Simulation summary

The (110) surface of Sr2Sb2O7 in Fd-3m was studied in r²SCAN, where its γ_surf equals 1.32 J m-2.